{"compound": "N occupying the oxygen site in a-InGaZnO4 cooled from the melt at 3 K/ps", "system": "fourfold-coordinated O site, originally 1.85 Å from Ga, 1.97 and 2.14 Å from two Zn, 2.21 Å from In", "method": "HSE06 (relaxed in HSE06)", "remark": "a learned potential made the glass; not checked against measurements, and a related check on crystals missed; one site in one model", "V_O filling energy per ½N2 (charge 0 vacant, -1 occupied, εF at the CBM, negative if energy is released) [eV]": -0.20, "V_O filling energy per ½N2 (charge +2 vacant, -1 occupied, εF at the CBM, negative if energy is released) [eV]": -0.42}